Simulation summary

- orthorhombic K2PtIBr3 (space group Amm2): DFT (LDA) (remark: doubtful: it includes the strain energy of another functional's geometry) alloy formation enthalpy from the P4/mmm parent compounds K2PtBr4 and K2PtI4 1.086 meV atom⁻¹